[the study of doping limits (r2SCAN+rVV10, against HSE06's band edges)] Cu2CdGeTe2Se2 (Fmm2): E_CBM − E_pin for n-type doping = 0.19 eV, p-type Fermi level limit above E_v = -0.14 eV, lower of the n-type and p-type doping limits = -0.14 eV
[r2SCAN+U+rVV10] Li5Ni2CoMn2O10 (P1): volumetric mass density = 4.76 g cm⁻³, ΔE vs. competing phases = 20 meV per atom
[HSE06+D3] PbBi2S4 (R-3m): calculated bandgap = 1.17 eV
[HSE06] AgPN2 (I-42d): calculated direct gap E_g^dir = 4.17 eV, calculated fundamental gap including spin–orbit effects = 3.31 eV, volumetric mass density = 6.30 g cm⁻³, ΔE vs. competing phases = 144 meV per atom
[r2SCAN] La18Mn8AlSb36 (C2) (remark: the magnetic order is undecided): site magnetic moment (max.) = 4.09 Bohr magnetons, net magnetization = 0.05 T, Fermi-level spin polarization magnitude = 29 %
[r2SCAN] Sc10Ga3Te3 (P-62m): volumetric mass density = 4.99 g cm⁻³, ΔE vs. competing phases = 25 meV per atom, E_coh per atom = 4.28 eV per atom, DOS at the Fermi level = 0.56 per eV per atom
[r2SCAN] Ti2Sn (P-62m): formation energy = -0.29 eV per atom
[r2SCAN] Al15Sn8WO32 (P1): formation energy = -2.56 eV per atom